Calculated properties

Calculations on FeMoSi2 in P2_1 (-1% biaxial strain in the (001) plane) with GGA-PBEsol yield a D(E) averaged from about 0.2 eV below to about 0.2 eV above EF of 0.765 states/eV per atom, a maximum local spin moment of 0.000 μ_B, a strain-induced change in total energy of 2.579 meV per atom and an average in-plane stress (tensile positive) of -3.131 GPa. With r²SCAN, we obtain for GeN2Zn in P-6m2 a D(E) averaged from about 0.2 eV below to about 0.2 eV above EF of 0.352 states/eV per atom and a ⟨vF⟩ of 3.454 10⁵ m/s. With rev-vdW-DF2, we obtain for Cd3Ga2Zn3 in Amm2 (remark: doubtful) a D(E) averaged from about 0.2 eV below to about 0.2 eV above EF of 0.274 states/eV per atom. Calculations on Ag3Co3Fe2 in P4mm (+0.75% uniaxial strain along [001]) with LDA yield a D(E) averaged from about 0.2 eV below to about 0.2 eV above EF of 0.790 states/eV per atom, a maximum local spin moment of 2.735 μ_B, a strain-induced change in total energy of 0.149 meV per atom and a σ (uniaxial, tension positive) of 0.647 GPa. Calculations on ReWSe2Te2 in P-6m2 with LDA yield a D(E) averaged from about 0.2 eV below to about 0.2 eV above EF of 0.438 states/eV per atom. With r2SCAN+D3(BJ), we obtain for AgAsSe2 in R-3m (at 2 GPa) a D(E) averaged from about 0.2 eV below to about 0.2 eV above EF of 0.074 states/eV per atom. Calculations on Ge2PdPt5Si in Amm2 (at 3 GPa) with TPSS yield a D(E) averaged from about 0.2 eV below to about 0.2 eV above EF of 0.210 states/eV per atom. With GGA-PBEsol, we obtain for Pt4SiPb3 in Pm (on the lattice of Pt4SiGe3) a D(E) averaged from about 0.2 eV below to about 0.2 eV above EF of 0.212 states/eV per atom. Calculations on CdSe2Sn in P-6m2 with LDA yield a D(E) averaged from about 0.2 eV below to about 0.2 eV above EF of 0.217 states/eV per atom. Calculations on NiRu2Si6 in Immm (on the lattice of Co2NiSi6) with r²SCAN yield a D(E) averaged from about 0.2 eV below to about 0.2 eV above EF of 0.270 states/eV per atom. With GGA-PBE, we obtain for CoMn2O3 in P-3m1 a D(E) averaged from about 0.2 eV below to about 0.2 eV above EF of 0.733 states/eV per atom, a spin polarization near the Fermi level of -5.20 % and a maximum local spin moment of 4.002 μ_B. Calculations on Ag3Al5 in Amm2 with GGA-PBE yield a D(E) averaged from about 0.2 eV below to about 0.2 eV above EF of 0.344 states/eV per atom.